Computed values

## tetragonal HfSiS(001) contact to cubic BeSe(110)
r²SCAN+rVV10 with HSE06 band edges results
remark: this method failed a lab check: a barrier's change between two metals on one substrate
electron barrier: 1.90 eV
hole barrier: 1.43 eV

## Pm-3m CuAu3(110) on Pmc21 AlInN2(100) [wurtzite (11-20)]
r²SCAN+rVV10 with HSE06 band edges results
remark: this method failed a lab check: a barrier's change between two metals on one substrate
electron barrier: 1.14 eV
hole barrier: 1.37 eV

## TiSi2(001) [Cmcm] contact to cubic Ag2O(110)
r²SCAN+rVV10 with HSE06 band edges results
remark: this method failed a lab check: a barrier's change between two metals on one substrate
electron barrier: 0.08 eV
hole barrier: 0.95 eV

## NbAl3 on 3C-SiC(001)
r²SCAN with HSE06 band edges results
remark: this method failed its lab check
electron barrier: 0.41 eV
hole barrier: 1.81 eV

## PdSb on AlGaSb2(001)
r²SCAN with HSE06 band edges results
remark: this method failed its lab check
electron barrier: 0.48 eV
hole barrier: 0.37 eV

## BAs(001) contacted by Sc5Si3
r²SCAN with HSE06 band edges results
remark: this method failed its lab check
electron barrier: 0.95 eV
hole barrier: 0.81 eV

## interface between Cd(0001) and Mg-terminated KMgF3(001) (cubic perovskite type)
r²SCAN+rVV10 with HSE06 band edges results
electron barrier: 4.29 eV

## interface between W(110) and NaTaO3(120) (orthorhombic perovskite type)
r²SCAN+rVV10 with HSE06 band edges results
electron barrier: 0.13 eV

## a-TaO1.52N0.65 on 4H-SiC
r²SCAN with hybrid band edges results
remark: a learned potential made the glass; this method failed a lab check: barrier for electrons
electron barrier: -0.28 eV

## trigonal TiSe2(0001) contact to rhombohedral LaSb5O12(10-11)
r²SCAN+rVV10 with HSE06 band edges results
remark: this method failed a lab check: a barrier's change between two metals on one substrate
electron barrier: 3.30 eV
hole barrier: 1.40 eV

## a-Y0.6Ti0.4O1.7 on SiGe
r²SCAN with hybrid band edges results
remark: a learned potential made the glass; this method failed its lab check
electron barrier: 1.374 eV
hole barrier: 3.218 eV

## orthorhombic Cu2SnTe3(010) contact to tetragonal PtS(100)
r²SCAN+rVV10 with HSE06 band edges results
remark: this method failed a lab check: a barrier's change between two metals on one substrate
electron barrier: 1.21 eV
hole barrier: 0.36 eV

## Si(110) contacted by IrSn
r²SCAN with HSE06 band edges results
remark: this method failed its lab check
electron barrier: 0.68 eV
hole barrier: 0.44 eV

## Pm-3m TmTl(111) on P-3m1 Pr2O2Se(0001)
r²SCAN+rVV10 with HSE06 band edges results
remark: this method failed a lab check: a barrier's change between two metals on one substrate; 4f levels left out
electron barrier: 0.72 eV
hole barrier: 2.28 eV

## interface between Ca(001) and HfSiO4(100) (zircon type)
r²SCAN+rVV10 with HSE06 band edges results
electron barrier: 1.44 eV

## monolayer PdSe2 on a HfN(100) electrode
r²SCAN+rVV10 with HSE06 band edges results
remark: the sheet didn't stay whole; this method failed a lab check: a barrier's change between two contacts, against spectra
electron barrier: 1.108 eV
hole barrier: 1.137 eV